Calculations on Si4GeSn3 (Amm2) with DFT (PBEsol) yield an average volume per atom of 25 Å³ per atom.
Calculations on trigonal VWS3Se (No. 156) (in the TaWS3Se lattice) with rVV10 yield a total magnetic moment per atom of 0.2 μ_B/atom.
With MACE-MPA-0 (machine-learned potential), we obtain for monoclinic Al5P3As2 (No. 5) a formation enthalpy of -0.6 eV per atom.
Calculations on Ca2Zn2S3Se (Pm) with PET-OMat-S (machine-learned potential) yield a lowest optical phonon frequency at Γ (imaginary shown as negative) of 43.67 cm-1.